First-principles data

Q: What does transition-state theory on HSE06-D3(BJ)//r2SCAN+rVV10 give for the reaction Ru(EtCp)* + H2 → RuH* + EtCpH on methylated amorphous SiO2 (a model of SiOCH), with 2.8 Si-CH3 and 1.4 OH per nm², carrying the product of O-H* + Ru(EtCp)(NC4H4) → O-Ru(EtCp)* + pyrrole (1.45 nm² surface unit cell, gas-phase pressure of 10 Pa) (remark: not checked against measurements; from a constrained structure, not a true saddle; one patch of a glass that a learned potential made; the reference surface relaxed to a lower form; the slab may have a lower form; with estimated vibrations)?
A: The lg of the reactive collision probability at the surface at 250 °C is -26.0.

Task: estimate the transition-state theory on rev-vdW-DF2//r2SCAN+rVV10 result for the reaction Ge2H6 → GeH2(GeH3)* + H* on a-HfO2 slab with 6.7 surface OH per nm² (1.19 nm² surface unit cell, gas-phase pressure of 10 Pa) (remark: this method missed its lab check on sticking probabilities; one patch of a glass that a learned potential made; other bonds change too; the product can fall back, so it assumes a further step that takes 1 s; the product is barely a minimum; with estimated vibrations).
Answer: log10 of the site-normalised net rate (s⁻¹) at 150 °C, parallel reactions not considered -24.4, log10 of the site-normalised net rate (s⁻¹) at 250 °C, parallel reactions not considered -22.2, log10 of the site-normalised net rate (s⁻¹) at 350 °C, parallel reactions not considered -20.8 and log10 of the site-normalised net rate (s⁻¹) at 450 °C, parallel reactions not considered -19.7

Q: What does optB88-vdW//r2SCAN+rVV10 give for the reaction MoO2Cl2 → MoO2Cl* + Cl* at a full inhibitor layer of aniline (bound by aniline → C6H6N* + ½ H2; 3.9 per nm²) on bare c-TaN(100) (distorted) (simulation cell cross-section 1.54 nm²) (remark: not checked against measurements; a surface atom is drawn up, over an unknown barrier; from a constrained structure, not a true saddle; its electronic state is in doubt; the ideal slab's distortion is peculiar to this cell; the top may be a constrained point on the way into the layer)?
A: The apparent barrier (transition state vs. separated reactants) is -0.57 eV and the shift of the transition-state energy by the inhibitor, inhibited less uninhibited surface, each at its best site is 4.51 eV.

Q: What does rev-vdW-DF2//r2SCAN+rVV10 give for the reaction C4H11O3Si* + H2O → Si(nBu)(OH)3 + OH* at a full inhibitor layer of butyltrihydroxysilane (bound by Si(nBu)(OH)3 → SiC4H11O3* + ½ H2; 5.4 per nm²) on clean W(110) surface (simulation cell cross-section 1.48 nm²) (remark: r2SCAN+rVV10 missed its lab check on layers' densities and losses; other bonds change too)?
A: The overall energy change of reaction from isolated reactants to isolated products is 1.95 eV.

Task: estimate the transition-state theory on r2SCAN+rVV10 result for RuO4 adsorbed on a full inhibitor layer of hexafluoroacetylacetone (enol) (bound by Hhfac → C5HO2F6* + ½ H2; 2.8 per nm²), less one molecule per cell, on bare TiN(100) (1.78 nm² cell) (remark: not checked against measurements; its electronic state is in doubt; with estimated vibrations).
Answer: Arrhenius parameter Ea of molecular desorption at 250 °C 7.67 eV, lg(A/s⁻¹) for desorption of the undissociated molecule, T = 250 °C 17.8, log10 of the rate constant for non-dissociative desorption in s⁻¹ at 150 °C -73.6, log10 of the rate constant for non-dissociative desorption in s⁻¹ at 250 °C -56.1 and log10 of the rate constant for non-dissociative desorption in s⁻¹ at 350 °C -44.2

Q: What does transition-state theory on optB88-vdW//r2SCAN+rVV10 give for the reaction [C4H9S]* + HfCl4 → Cl* + [C4H9S]HfCl3 at a full inhibitor layer of butanethiol (bound by BuSH → C4H9S* + H*; 3.6 per nm²) on bare Si-Co-Si-terminated CoSi2(111) surface (1.10 nm² surface unit cell, gas-phase pressure of 10 Pa) (remark: not checked against measurements; from a constrained structure, not a true saddle; with estimated vibrations)?
A: The Arrhenius Ea of the reaction from the adsorbed state at 250 °C is 0.73 eV, the common logarithm of the forward reaction rate coefficient (per second, from the adsorbed state) at 250 °C is 5.6 and the lg of the reactive collision probability at the surface at 250 °C is -6.6.

Task: estimate the HSE06-D3(BJ)//r2SCAN+rVV10 result for bis(ethylcyclopentadienyl)ruthenium adsorbed on a full inhibitor layer of (dimethylamino)trimethylsilane (bound by SiMe3(NMe2) + H* → SiC3H9* + C2H7N; 2.8 per nm²), less one molecule per cell, on hydroxylated wurtzite ZnO(0001), with 5.6 bridging OH per nm² (1.44 nm² cell) (remark: not checked against measurements; the polar slab has an unscreened field).
Answer: molecular adsorption energy (negative if bound) -1.08 eV

Task: estimate the transition-state theory on rev-vdW-DF2//r2SCAN+rVV10 result for the reaction Ru(EtCp)* + H2 → RuH* + EtCpH on Si(100)-(2×1), with one H on each dimer atom, carrying the product of Si-H* + Ru(EtCp)(dmpd) → Si-Ru(EtCp)* + Hdmpd (1.18 nm² surface unit cell, gas-phase pressure of 10 Pa) (remark: not checked against measurements; other bonds change too; the product can fall back, so it assumes a further step that takes 1 s; the reference surface relaxed to a lower form; the saddle may be that of another motion).
Answer: log10 of the site-normalised net rate (s⁻¹) at 150 °C, parallel reactions not considered -3.7, log10 of the site-normalised net rate (s⁻¹) at 250 °C, parallel reactions not considered -3.0, log10 of the site-normalised net rate (s⁻¹) at 350 °C, parallel reactions not considered -2.6 and log10 of the site-normalised net rate (s⁻¹) at 450 °C, parallel reactions not considered -1.2

Q: What does r2SCAN+rVV10 give for bis(ethylcyclopentadienyl)ruthenium adsorbed on a full inhibitor layer of 1,3-diisopropylimidazol-2-ylidene (bound by IiPr → IiPr*; 1.3 per nm²), less one molecule per cell, on clean Cu(111) surface (simulation cell cross-section 1.48 nm²) (remark: not checked against measurements)?
A: The molecular adsorption energy (negative if bound) is -1.22 eV.

Q: What does optB88-vdW//r2SCAN+rVV10 give for the reaction ZnEt2 → ZnEt* + Et* (ZnEt2 = diethylzinc) on a-Al2O3 slab with 7.2 surface OH per nm² (simulation cell cross-section 1.11 nm²) (remark: r2SCAN+rVV10 missed its lab check on barriers; an approximate top, which may be no true saddle; one patch of a glass that a learned potential made; other bonds change too; the slab has a lower form)?
A: The activation energy Ea referenced to the adsorbed state is 1.23 eV and the apparent barrier (transition state vs. separated reactants) is 0.13 eV.

Q: What does r2SCAN+rVV10 give for dicarbonyl(cyclopentadienyl)cobalt adsorbed on a full inhibitor layer of acetylacetone (enol) (bound by Hacac → C5H7O2* + ½ H2; 2.7 per nm²) on clean Co(0001) surface (simulation cell cross-section 1.47 nm²) (remark: not checked against measurements)?
A: The molecular adsorption energy (negative if bound) is -0.57 eV.

Task: estimate the r2SCAN+rVV10 result for MoO2Cl2 adsorbed on a full inhibitor layer of butanethiol (bound by BuSH → C4H9S* + ½ H2; 5.7 per nm²), less one molecule per cell, on Ru(0001), with a quarter layer of O in hcp hollows (2×2) (1.76 nm² cell) (remark: it binds more strongly between the inhibitors; the reference layer relaxed to a lower form).
Answer: shortest molybdenum–hydrogen distance, from the molecule to an inhibitor 3.17 Å, height of the precursor's Mo relative to the undisturbed layer's topmost non-H atom 1.3 Å and total Bader charge of the adsorbed molecule -0.33 e

Task: estimate the transition-state theory on optB88-vdW//r2SCAN+rVV10 result for H2 adsorbed on AlN(0001), with NH2 on three in four of the top Al atoms and NH3 on the rest, carrying the product of Mo(cht)(CO)3 → Mo(cht)(CO)2* + CO (simulation cell cross-section 1.00 nm²) (remark: not checked against measurements; the polar slab has an unscreened field).
Answer: Arrhenius parameter Ea of molecular desorption at 250 °C 0.03 eV, log10 of the rate constant for non-dissociative desorption in s⁻¹ at 150 °C 11.9, log10 of the rate constant for non-dissociative desorption in s⁻¹ at 250 °C 12.0, log10 of the rate constant for non-dissociative desorption in s⁻¹ at 350 °C 12.1 and log10 of the rate constant for non-dissociative desorption in s⁻¹ at 450 °C 12.1

Task: estimate the rev-vdW-DF2//r2SCAN+rVV10 result for the reaction Si-H* + HfCp(NMe2)3 → Si-Hf(C5H5)(NMe2)2* + HNMe2 (HfCp(NMe2)3 = (cyclopentadienyl)tris(dimethylamido)hafnium) on β-Si3N4(0001) with 6.0 Si-H and 6.0 NH per nm² (1.50 nm² cell) (remark: r2SCAN+rVV10 missed its lab check on barriers; a lower path may exist).
Answer: activation energy Ea referenced to the adsorbed state 1.83 eV and apparent barrier (transition state vs. separated reactants) 1.16 eV

Q: What does transition-state theory on ωB97M-V//r2SCAN+rVV10 give for the reaction O-H* + MoO2Cl2 → O-MoO2Cl* + HCl at a full inhibitor layer of butylphosphonic acid (bound by BuPO3H2 + OH* → PC4H10O3* + H2O; 1.4 per nm²) on amorphous WO3 with an OH density of 4.1 nm⁻², as a model of native W oxide (1.46 nm² surface unit cell, gas-phase pressure of 10 Pa) (remark: not checked against measurements; an unconfirmed saddle; one patch of a glass that a learned potential made; with estimated vibrations)?
A: The log10 of the site-normalised net rate (s⁻¹) at 250 °C, parallel reactions not considered is -0.2, the log10 of the site-normalised net rate (s⁻¹) at 400 °C, parallel reactions not considered is -0.4 and the log10 of the site-normalised net rate (s⁻¹) at 550 °C, parallel reactions not considered is -0.5.

Q: What does transition-state theory on HSE06-D3(BJ)//r2SCAN+rVV10 give for the reaction O-H* + HfCl4 → O-HfCl3* + HCl at a full inhibitor layer of 3-hexyne (bound by hexyne + H* → C6H11*; 2.8 per nm²) on wurtzite CoO(0001) with 5.7 bridging OH per nm² (a model of cobalt's native oxide) (1.40 nm² cell, gas at 10 Pa) (remark: not checked against measurements; from a constrained structure, not a true saddle; the separated products may be too high; the true top may be higher; with estimated vibrations)?
A: The log10 of the site-normalised net rate (s⁻¹) at 150 °C, parallel reactions not considered is -6.3, the log10 of the site-normalised net rate (s⁻¹) at 250 °C, parallel reactions not considered is -5.3 and the log10 of the site-normalised net rate (s⁻¹) at 350 °C, parallel reactions not considered is -4.6.

Task: estimate the optB88-vdW//r2SCAN+rVV10 result for bis(acetylacetonato)dicarbonylruthenium adsorbed on a-TiO2 slab with 4.1 surface OH per nm² (simulation cell cross-section 1.46 nm²) (remark: not checked against measurements; a lower, reacted state exists; one patch of a glass that a learned potential made).
Answer: molecular adsorption energy (negative if bound) -1.44 eV

Task: estimate the transition-state theory on r2SCAN+rVV10 result for the reaction Hf(NMe2)4 → C8H23HfN4* + H* (by C-H scission, on the surface's metal atoms; Hf(NMe2)4 = tetrakis(dimethylamido)hafnium) on bare W2N(001) isostructural with tetragonal β-Mo2N (1.46 nm² surface unit cell, gas-phase pressure of 10 Pa) (remark: this method missed its lab check on sticking probabilities; its electronic state is in doubt; the slab has a lower form).
Answer: log10 of the site-normalised net rate (s⁻¹) at 150 °C, parallel reactions not considered 4.1, log10 of the site-normalised net rate (s⁻¹) at 250 °C, parallel reactions not considered 4.1, log10 of the site-normalised net rate (s⁻¹) at 350 °C, parallel reactions not considered 4.0 and log10 of the site-normalised net rate (s⁻¹) at 450 °C, parallel reactions not considered 4.0